DFT results

[r2SCAN] BaAuZn2Sn (I4mm): mean density of states in a window of roughly ±0.2 eV centred on EF = 0.369 states/eV per atom
[r2SCAN+SOC] Ag₂LaSi₂ (I4/mmm, no. 139): mean density of states in a window of roughly ±0.2 eV centred on EF = 0.247 states/eV per atom
[optB88-vdW] Pb₂TaCGe₂ (I4̄m2, no. 119): mean density of states in a window of roughly ±0.2 eV centred on EF = 0.535 states/eV per atom
[OFR2] InLuY₂Mg₂ (P3̄m1, no. 164), +1.5% equibiaxial strain in (0001), other strain components zero: mean density of states in a window of roughly ±0.2 eV centred on EF = 0.790 states/eV per atom, total energy per atom referenced to zero strain = 4.805 meV/atom, average in-plane stress (tensile positive) = 2.101 GPa
[PBEsol] Zr₃Sc (P4/mmm, no. 123): mean density of states in a window of roughly ±0.2 eV centred on EF = 1.506 states/eV per atom, average Fermi velocity = 2.681 10⁵ m/s, isotropic shear modulus μ (Hill approximation) = 30.12 GPa, aggregate Young's modulus Y (VRH) = 80.51 GPa, elastic stiffness c11 = 135.4 GPa, elastic stiffness c12 = 42.57 GPa
[SCAN+rVV10] AlLa₃C (Pm3̄m, no. 221): mean density of states in a window of roughly ±0.2 eV centred on EF = 0.620 states/eV per atom
[HSE06] Al₂Y (P6/mmm, no. 191): mean density of states in a window of roughly ±0.2 eV centred on EF = 0.327 states/eV per atom, average Fermi velocity = 7.018 10⁵ m/s
[r2SCAN+SOC] AlCaLa₂ (P4/mmm, no. 123): mean density of states in a window of roughly ±0.2 eV centred on EF = 1.359 states/eV per atom, average Fermi velocity = 2.277 10⁵ m/s
[AM05] NiCaSiGe₂ (I4mm, no. 107), with the lattice vectors of CaPtSiGe₂: mean density of states in a window of roughly ±0.2 eV centred on EF = 0.386 states/eV per atom
[AM05] AgAuTi₄ (P4/mmm, no. 123): mean density of states in a window of roughly ±0.2 eV centred on EF = 0.598 states/eV per atom
[rMS-RPBEl] hexagonal Pt₂Si: mean density of states in a window of roughly ±0.2 eV centred on EF = 0.196 states/eV per atom
[r2SCAN] WTaGeSi₃ (P4mm, no. 99): mean density of states in a window of roughly ±0.2 eV centred on EF = 0.212 states/eV per atom
[HSE06] Si₅C₂Ge₃ (R3m, no. 160), at 4 GPa: mean density of states in a window of roughly ±0.2 eV centred on EF = 0.087 states/eV per atom
[HISS] InCu₄Lu (F4̄3m, no. 216): mean density of states in a window of roughly ±0.2 eV centred on EF = 0.080 states/eV per atom
[PBEsol] Au2In2BiSb (P-4m2), +2% biaxial strain in the (001) plane: mean density of states in a window of roughly ±0.2 eV centred on EF = 0.359 states/eV per atom, total energy per atom referenced to zero strain = 6.265 meV/atom, average in-plane stress (tensile positive) = 1.966 GPa
[r2SCAN+rVV10] La2Au3Ga (Pmm2): mean density of states in a window of roughly ±0.2 eV centred on EF = 0.599 states/eV per atom